Computed values

Formula  Case  Functional  Remark  Thermodynamic threshold (T = 0 K) [eV]
gas-phase dissociative electron attachment e⁻ + InCl2(NMe2) → InCl(NMe2)⁻ + Cl  -  PBE0-D3(BJ)//ωB97X-D3(BJ)  not checked against measurements  1.20
the gas-phase dissociative electron attachment e⁻ + NEt3 → CH3CH2N(CH2)CH2CH3 + CH3⁻  parent molecule: triethylamine  CCSD(T)//ωB97X-D3(BJ)  not checked against measurements  3.32